Calculated properties

hydrogen-covered silicon (001) 2×1 surface, reaction Si2H6(g) + H* → Si2H5* + H2(g) (exchange with a surface group; the molecule's Si atom gives one of its own H atoms to the leaving group, and takes the surface's) at a surface Si atom, 2.36 nm² supercell by transition-state theory on ωB97M-V//r2SCAN+rVV10 with a CCSD(T) cluster correction (remark: not checked against measurements) => log₁₀ of the first-order rate constant for reaction from the adsorbed state, in s⁻¹, at 800 °C 3.0, log₁₀ of the first-order rate constant for reaction from the adsorbed state, in s⁻¹, at 1000 °C 4.8
amorphous SiO2 surface with an OH density of 4.1 nm⁻², reaction O-H* + O-Co(C5H5)* → (O)2Co* + CpH (later ligand exchange; following O-H* + CoCp2 → O-Co(C5H5)* + CpH; the grafted Co is bonded to one O and one OH of the surface), 1.45 nm² supercell by transition-state theory on HSE06-D3(BJ)//r2SCAN+rVV10 (remark: r2SCAN+rVV10 missed its lab check on barriers; a spin crossing wasn't calculated; one patch of a glass that a learned potential made; the products lie above the transition state) => log10 of k in 1/s for the activated step at a temperature of 100 °C 4.6, log10 of k in 1/s for the activated step at a temperature of 200 °C 6.4, log10 of k in 1/s for the activated step at a temperature of 300 °C 7.6, log10 of k in 1/s for the activated step at a temperature of 400 °C 8.4